DFT results

| formula | symmetry | case | method | result |
|---|---|---|---|---|
| CoGeNiSi | P2$_{1}$/m | +2.25% uniaxial strain along [001], other dimensions held | PBE | mean distance to the nearest neighbour 2.322 Å; shortest distance from Si to its first shell of neighbours 2.268 Å; longest distance from Si to its first shell of neighbours 2.403 Å |
| LaCeNiO4 | I4mm | +3% biaxial strain in the (001) plane, other dimensions held | PBE | mean distance to the nearest neighbour 2.104 Å; shortest distance from O to its first shell of neighbours 1.930 Å; longest distance from O to its first shell of neighbours 2.382 Å |
| Fe2Pt3Pd3 | P4mm | +2.4% biaxial strain in the (001) plane, other dimensions held | PBEsol | mean distance to the nearest neighbour 2.741 Å; shortest distance from Pd to its first shell of neighbours 2.741 Å; longest distance from Pd to its first shell of neighbours 2.780 Å |
| ordered CdSe$_{0.25}$Te$_{0.75}$ | P3m1 | +2% biaxial strain in the (0001) plane, other dimensions held | PBE | mean distance to the nearest neighbour 2.832 Å; shortest distance from Cd to its first shell of neighbours 2.712 Å; longest distance from Cd to its first shell of neighbours 2.898 Å |
| Sc2GeSiO7 | Cm | +1.5% shear strain between [010] and [001] | PBE | mean distance to the nearest neighbour 1.764 Å; shortest distance from Sc to its first shell of neighbours 2.064 Å; longest distance from Sc to its first shell of neighbours 2.252 Å |
| cotunnite-type CaH$_{2}$ | - | -2.4% biaxial strain in the (010) plane, other dimensions held | PBE | mean distance to the nearest neighbour 2.254 Å; shortest distance from Ca to its first shell of neighbours 2.208 Å; longest distance from Ca to its first shell of neighbours 2.582 Å |
| Hf2Zr3O10 | I4/mmm | +2% biaxial strain in the (001) plane, other dimensions held | PBEsol | mean distance to the nearest neighbour 2.212 Å; shortest distance from Hf to its first shell of neighbours 2.208 Å; longest distance from Hf to its first shell of neighbours 2.208 Å |
| Al$_{2}$CdO$_{6}$Sn | P$\bar{3}$m1 | on the lattice of ZnAl2SnO6 | PBE+D3(BJ) | mean distance to the nearest neighbour 1.905 Å; mean distance from the Cd site to its 6 nearest neighbours 2.261 Å |
| NiPtSi$_{2}$ | P4mm | +3% uniaxial strain along [100], other dimensions held | r2SCAN | mean distance to the nearest neighbour 2.355 Å; shortest distance from Ni to its first shell of neighbours 2.309 Å; longest distance from Ni to its first shell of neighbours 2.864 Å |
| MnNbPb | P$\bar{6}$2m | on the lattice of NbMnGe | PBEsol | mean distance to the nearest neighbour 2.486 Å; mean distance from the Pb site to its 9 nearest neighbours 2.540 Å |
| HfPtSe4 | P2/m | +2.4% biaxial strain in the (100) plane, other dimensions held | PBE+D3(BJ) | mean distance to the nearest neighbour 2.586 Å; shortest distance from Se to its first shell of neighbours 2.560 Å; longest distance from Se to its first shell of neighbours 2.691 Å |
| F$_{3}$MgRb | Pm$\bar{3}$m | on the lattice of CsMgF3 | PBE | mean distance to the nearest neighbour 2.302 Å; mean distance from the Rb site to its 12 nearest neighbours 3.006 Å |
| AuO$_{2}$Sc | R$\bar{3}$m | - | PBE | mean distance to the nearest neighbour 2.079 Å; lattice constant a 3.271 Å; lattice constant c 18.36 Å; mean distance from the Sc site to its 6 nearest neighbours 2.138 Å |
| ZrMoN2 | P3m1 | +1.12% shear strain between [0001] and [1-100] | r2SCAN | mean distance to the nearest neighbour 2.221 Å; shortest distance from Mo to its first shell of neighbours 2.193 Å; longest distance from Mo to its first shell of neighbours 2.219 Å |
| Cs3AlO3 | P21/c | +3% shear strain between [100] and [010] | PBEsol | mean distance to the nearest neighbour 2.242 Å; shortest distance from Al to its first shell of neighbours 1.758 Å; longest distance from Al to its first shell of neighbours 1.844 Å |
| Ba$_{2}$F$_{3}$N$_{3}$Zr$_{2}$ | Cm | on the lattice of Ba2Ti2N3F3 | PBE | mean distance to the nearest neighbour 2.198 Å; mean distance from the Zr site to its first shell of neighbours 2.074 Å |